Formula	Space group	System	Functional	Remark	Total magnetic moment per atom [Bohr magnetons per atom]
RhCo4	I4/mmm	(101) surface, 10.1 Å film	DFT (LDA)	-	1.4
VMg2I6	P-31m, #162	2D sheet, 2 monolayers	HSE12	-	0.3
Al6Rh3Co2Pt	Cmmm, #65	-	DFT-PBEsol	-	0.1
AgSnMnTe3	-	(001) film, about 9 Å thick (on the ordered crystal's own axes), with Se for the outermost Te	DFT-r2SCAN	-	0.7
(101)-oriented CoFe4Si surface	P4/mmm, #123	film 10.6 angstroms in thickness	r2SCAN+rVV10	-	2.0
PdErAsP	P4/nmm, #129	-	EV93	-	0.6
Ni3Fe	P4/nmm	(100) surface, 7.3 Å film	DFT-PBEsol	-	1.2
(100)-oriented Ru2SmGe2 surface	I4/mmm, #139	film 4.2 angstroms in thickness	DFT-PBEsol	doubtful	0.9
(001)-oriented FeAgO2 surface	C2/c, #15	film 7.4 angstroms in thickness	DFT-HSE06	doubtful: the run may have ended in a false, metastable or unconverged electronic or spin state	0.6
(10-10)-oriented Ni3Pt surface	R-3m, #166	film 6.0 angstroms in thickness	HISS	-	0.8
Rb2TiF5	Immm	(010) surface, 9.5 Å film	DFT (LDA)	-	0.1
Cu2NiRh	I-4m2, #119	-	DFT-PBEsol	-	0.3
Ni5Pt6Mo	Immm, #71	-	DFT-r2SCAN	-	0.3
Co5Fe3	I4/mmm, #139	-	HISS	-	2.4
MnS6F2	C2/m, #12	2D sheet, 2 monolayers	r2SCAN+rVV10	not the ground state	0.6
(110)-oriented V2Ga2O7 surface	C2/m, #12	film 4.9 angstroms in thickness	HISS	-	0.2
PdMn3Ti4	P4/mmm, #123	-	DFT-r2SCAN	-	0.1
IrMo	-	(110) surface slab, approx. thickness: 10 Å, orientation: {100} (parent cubic basis), substitution: Co for outermost Ir	DFT-PBEsol	doubtful	0.1
(010)-oriented CoFe2Mn2 surface	Fmmm, #69	film 7.9 angstroms in thickness	SOGGA	-	1.9
Fe2Co5Si	Pbam	(100) surface, 12.0 Å film	DFT-HSE06	-	1.9
(100)-oriented PdMnP surface	P4/nmm, #129	film 3.6 angstroms in thickness	DFT-PBEsol	-	1.2
Co6Ru3In2MgC3	C2/m, #12	-	DFT-PBEsol	-	0.2
FeSr2O3	Immm, #71	-	TM	-	0.5
(001)-oriented Ta2NiO6 surface	P4_2/mnm, #136	film 13.5 angstroms in thickness	HSEsol	-	0.2